Calculated properties

Sr (Fm-3m)
functional: vdW-DF-cx
shear modulus of a randomly oriented polycrystal: 7.09 GPa
E (polycrystalline average): 17.8 GPa
Poisson coefficient ν in the isotropic approximation: 0.257
elastic stiffness constant C11: 14.9 GPa
elastic stiffness constant C12: 10.9 GPa
elastic stiffness constant C13: 10.9 GPa
experiment: shear modulus = 6.08 GPa (fcc, 298 K, annealed), Young's modulus = 16 GPa (fcc), Poisson's ratio = 0.284, C11 = 14.7 GPa (single crystal, 298 K), C12 = 9.9 GPa (single crystal, 298 K)